Compound; Case; Theory; Remark; Result
bare TiN(100); "reaction [C2H3O2]* + Mo(CO)6 → [C2H3O2]Mo(CO)5* + CO at a full inhibitor layer of acetic acid (bound by AcOH → C2H3O2* + ½ H2; 5.6 per nm²), less one molecule per cell,, 1.78 nm² cell, gas at 10 Pa"; transition-state theory on optB88-vdW//r²SCAN+rVV10; "not checked against measurements; an upper limit; assumes that the by-product leaves freely; other bonds change too; the final products' energy is unknown; with estimated vibrations"; "log10 of the net rate per site in s⁻¹, ignoring competing reactions (150 °C) -7.8; log10 of the net rate per site in s⁻¹, ignoring competing reactions (250 °C) -6.8; log10 of the net rate per site in s⁻¹, ignoring competing reactions (350 °C) -6.1"
amorphous SiO2 film surface with an areal OH density of 4.1/nm²; "RuO4 adsorbed on a full inhibitor layer of (dimethylamino)dimethyl(octyl)silane (bound by SiMe2(nOct)(NMe2) + H* → SiC10H23* + C2H7N; 2.8 per nm²), less one molecule per cell,, lateral cell area: 1.45 nm²"; transition-state theory on optB88-vdW//r²SCAN+rVV10; "not checked against measurements; a better pose may have been missed; one patch of a glass that a learned potential made; the reference layer relaxed to a lower form; the slab has a lower form; with estimated vibrations"; "Arrhenius activation energy of molecular desorption (250 °C) 0.45 eV; log10 of the rate constant of molecular desorption in s⁻¹ (150 °C) 10.0; log10 of the rate constant of molecular desorption in s⁻¹ (250 °C) 11.0; log10 of the rate constant of molecular desorption in s⁻¹ (350 °C) 11.7"
amorphous HfO2 film surface with an areal OH density of 6.7/nm²; "reaction [C4H9S]* + ZrCl4 → Cl* + [C4H9S]ZrCl3 at a full inhibitor layer of butanethiol (bound by BuSH + OH* → C4H9S* + H2O; 3.3 per nm²), lateral cell area: 1.19 nm²"; optB88-vdW//r²SCAN+rVV10; "not checked against measurements; in the adsorbed product the ligand only bridges to the surface; one patch of a glass that a learned potential made"; reaction energy (from the separated reactants to the adsorbed products) -1.03 eV
pristine W(110); "reaction WF6 → WF5* + F* at a full inhibitor layer of acetylacetone (enol) (bound by Hacac → C5H7O2* + ½ H2; 2.7 per nm²), less one molecule per cell,, cell footprint 1.48 nm², gas pressure set to 10 Pa"; transition-state theory on rev-vdW-DF2//r²SCAN+rVV10; "not checked against measurements; an unconfirmed saddle; with estimated vibrations"; "log10 of the net rate per site in s⁻¹, ignoring competing reactions (250 °C) 4.1; log10 of the net rate per site in s⁻¹, ignoring competing reactions (400 °C) 4.1; log10 of the net rate per site in s⁻¹, ignoring competing reactions (550 °C) 4.0"
Si(100)-(2×1), with one H on each dimer atom, carrying the product of Ru(chd)(CO)3 → Ru(chd)(CO)2* + CO; H2 adsorbed, lateral cell area: 1.18 nm²; r²SCAN+rVV10; -; shortest distance from the molecule's H to the surface's H 2.59 Å
bare Ru(0001); "reaction MeSO3H → O3SMe* + H* (by O-H scission; MeSO3H = methanesulfonic acid), 1.01 nm² cell, gas at 10 Pa"; transition-state theory on r²SCAN+rVV10; "this method missed its lab check on sticking probabilities; a lower, reacted state exists"; "log10 of the reverse rate constant in s⁻¹ (250 °C) -2.9; log10 of the reaction probability per collision (250 °C) 0.0"
amorphous Al2O3 with 7.2 OH per nm²; "reaction O-H* + MoCl5 → O-MoCl4* + HCl at a full inhibitor layer of FC6H4NH2 (bound by FC6H4NH2 + OH* → C6H5NF* + H2O; 3.6 per nm²), 1.11 nm² cell"; optB88-vdW//r²SCAN+rVV10; "not checked against measurements; from a constrained structure, not a true saddle; one patch of a glass that a learned potential made; the slab has a lower form"; "transition-state energy (relative to the separated reactants) 0.61 eV; shift of the transition-state energy by the inhibitor (inhibited less uninhibited surface, each at its best site) 1.84 eV"
a-Si3N4 with an areal density of 4.3 per nm² for NH2 and 4.3 per nm² for NH; "reaction [C6H5O]* + MoCl5 → Cl* + [C6H5O]MoCl4 at a full inhibitor layer of phenol (bound by phenol → C6H5O* + H*; 1.7 per nm²), cell footprint 1.16 nm², gas pressure set to 10 Pa"; transition-state theory on HSE06-D3(BJ)//r²SCAN+rVV10; "not checked against measurements; from a constrained structure, not a true saddle; its edge-sharing tetrahedra may be unusually reactive; its electronic state is in doubt; one patch of a glass that a learned potential made; the slab has a lower form; with estimated vibrations"; "log10 of the net rate per site in s⁻¹, ignoring competing reactions (250 °C) -8.3; log10 of the net rate per site in s⁻¹, ignoring competing reactions (400 °C) -5.8; log10 of the net rate per site in s⁻¹, ignoring competing reactions (550 °C) -5.1"
pristine Cu(100); tricarbonyl(trimethylenemethane)ruthenium adsorbed, cell footprint 1.01 nm², gas pressure set to 10 Pa; transition-state theory on optB88-vdW//r²SCAN+rVV10; "not checked against measurements; the adsorbed molecule has a nearly broken bond"; log10 of the equilibrium fractional coverage by the intact molecule, ignoring reactions (250 °C) -0.3
pristine Rh(111); "reaction Hf(NMe2)4 → C8H23HfN4* + H* (by C-H scission; Hf(NMe2)4 = tetrakis(dimethylamido)hafnium) at a full inhibitor layer of aniline (bound by aniline → C6H6N* + ½ H2; 3.0 per nm²), less one molecule per cell,, cell footprint 0.99 nm², gas pressure set to 10 Pa"; transition-state theory on r²SCAN+rVV10; "not checked against measurements; r2SCAN+rVV10's magnetism here may be an artefact; with estimated vibrations"; "Arrhenius activation energy of the reaction from the adsorbed state (250 °C) 0.29 eV; log10 of the prefactor of the reaction from the adsorbed state in s⁻¹ (250 °C) 13.1; log10 of the rate constant of the reaction from the adsorbed state in s⁻¹ (250 °C) 10.3; log10 of the reverse rate constant in s⁻¹ (250 °C) 7.3; log10 of the reaction probability per collision (250 °C) 0.0"
uncovered cubic TaN(100) in a distorted form; "reaction Hf(NMe2)4 → C8H23HfN4* + H* (by C-H scission, with the H going to the surface's N; Hf(NMe2)4 = tetrakis(dimethylamido)hafnium), cell footprint 1.54 nm², gas pressure set to 10 Pa"; transition-state theory on r²SCAN+rVV10; "this method missed its lab check on sticking probabilities; a structure isn't fully relaxed; includes a rearrangement of the surface; the ideal slab's distortion is peculiar to this cell; the product can fall back, so it assumes a further step that takes 1 s; with estimated vibrations"; "log10 of the net rate per site in s⁻¹, ignoring competing reactions (150 °C) -16.2; log10 of the net rate per site in s⁻¹, ignoring competing reactions (250 °C) -13.5; log10 of the net rate per site in s⁻¹, ignoring competing reactions (350 °C) -11.7; log10 of the net rate per site in s⁻¹, ignoring competing reactions (450 °C) -10.3"
bare TiC(100) slab; reaction Ru(tmm)(CO)3 → Ru(tmm)(CO)2* + CO* (Ru(tmm)(CO)3 = tricarbonyl(trimethylenemethane)ruthenium), cell footprint 1.21 nm², gas pressure set to 10 Pa; transition-state theory on rev-vdW-DF2//r²SCAN+rVV10; "this method missed its lab check on sticking probabilities; a lower, reacted state exists"; log10 of the rate constant of the reaction from the adsorbed state in s⁻¹ (250 °C) 6.3
pristine Mo(110); "tricarbonyl(cycloheptatriene)molybdenum adsorbed on a full inhibitor layer of acetic acid (bound by AcOH → C2H3O* + O* + ½ H2; 3.9 per nm²), less one molecule per cell,, lateral cell area: 1.54 nm²"; r²SCAN+rVV10; not checked against measurements; molecular adsorption energy (negative if bound) -1.91 eV
pristine Co(0001); "reaction Hf(NEtMe)4 → C12H31HfN4* + H* (by C-H scission; Hf(NEtMe)4 = tetrakis(ethylmethylamido)hafnium), lateral cell area: 1.47 nm²"; rev-vdW-DF2//r²SCAN+rVV10; r2SCAN+rVV10 missed its lab check on barriers; "activation barrier (from the adsorbed state) 0.53 eV; transition-state energy (relative to the separated reactants) -1.55 eV"